Calculated properties

WS2 (tungsten disulfide) (P63/mmc), uniaxial strain ε = +2% along [11-20] by PBE0 => calculated band gap 2.1 eV [lab value: unstrained WS2 (P63/mmc): band gap 1.4 eV (bulk, indirect)]